Simulation summary

RPBE predicts that the (110) surface of half-Heusler TiNiSn in F-43m has an adsorption energy of H by RPBE of -0.73 eV.
RPBE gives the (110) surface of NiCuZnAl in F-43m an adsorption energy of H by RPBE of -0.09 eV.
RPBE gives a (1 1 0)-oriented surface of intermetallic FeCuGa2 in Fm-3m (slab: large) an adsorption energy of H by RPBE of 0.13 eV, an adsorption energy of S by RPBE of -0.94 eV and an adsorption energy of H less that of S by RPBE of 1.07 eV.
RPBE gives a (0 0 1)-oriented surface of zirconium phosphide ZrP2 in P4/nmm an adsorption energy of H by RPBE of -0.55 eV.
RPBE gives a (2 2 1)-oriented surface of intermetallic Ti4PdZnGa10 in P4/mmm an adsorption energy of H by RPBE of -0.16 eV.
RPBE predicts that a (0001)-oriented surface of intermetallic NiCu4Zn in P-6 (remark: relaxed again to a volume 8% larger than its try's) has an adsorption energy of H by RPBE of -0.25 eV.
RPBE predicts that intermetallic NiIn in C2/m (slab: large) has an adsorption energy of H by RPBE of -0.54 eV.
RPBE predicts that a (1 3 1)-oriented surface of palladium antimonide Pd5Sb in Cmmm (slab: large) has an adsorption energy of H by RPBE of -0.39 eV, an adsorption energy of S by RPBE of -1.08 eV and an adsorption energy of H less that of S by RPBE of 0.69 eV.